{"compound": "C11H10BrN3O", "space_group": "#2", "method": "r2SCAN+rVV10", "elastic constant (C11) [GPa]": 21.8, "elastic constant (C12) [GPa]": 13.5, "elastic constant (C13) [GPa]": 14.7, "elastic constant (C22) [GPa]": 20.1, "elastic constant (C23) [GPa]": 11.0, "elastic constant (C33) [GPa]": 16.4}
{"compound": "AuAsSe", "space_group": "Cm", "method": "r2SCAN+rVV10", "mean Bader charge (Au) [e]": -0.09, "mean Bader charge (As) [e]": 0.34, "mean Bader charge (Se) [e]": -0.25}
{"compound": "YbBr2 (ytterbium bromide)", "space_group": "#58", "method": "r2SCAN+rVV10", "distance to the next valence band [eV]": 0.00}
{"compound": "LaMn7O12 (lanthanum manganese oxide)", "space_group": "#12", "method": "r2SCAN+U", "plasma frequency [eV]": 2.02, "rms Fermi velocity [×10⁵ m/s]": 3.46, "resistivity times mean free path [×10⁻¹⁶ Ω m²]": 45.7, "lowest plasma frequency [eV]": 1.72, "highest plasma frequency [eV]": 2.16, "resistivity times mean free path along best axis [×10⁻¹⁶ Ω m²]": 40.4}
{"compound": "Bi7Fe3Ti3O21", "space_group": "Cm", "method": "r2SCAN+U", "electron density of states mass [m_e]": 2.8, "effective density of conduction states at 300 K [per cm³]": 1.2e+20, "distance to the next conduction band of its spin [eV]": 0.05, "hole mass [m_e]": 1.1, "hole density of states mass [m_e]": 1.1, "effective density of valence states at 300 K [per cm³]": 2.8e+19}
{"compound": "Zr-Pd-Pt-Zn compound ZrPdPtZn", "space_group": "#216", "method": "DFT-r2SCAN", "states at the Fermi level per eV per atom of its element (Zr 4d)": 0.85, "states at the Fermi level per eV per atom of its element (Pd 4d)": 0.27, "states at the Fermi level per eV per atom of its element (Pt 5d)": 0.33, "states at the Fermi level per eV per atom of its element (Zn 3d)": 0.007}
{"compound": "Sc3Au4Al2", "space_group": "C2/m", "method": "DFT-r2SCAN", "shear modulus [GPa]": 43.5, "Young's modulus [GPa]": 115, "Poisson ratio": 0.32, "density [g/cm³]": 9.72, "hydrostatic bulk modulus [GPa]": 98.3, "universal anisotropy index": 0.67}
{"compound": "K2HfBr6", "space_group": "P21/c", "method": "r2SCAN+rVV10", "mean electron effective mass [electron masses]": 3.20}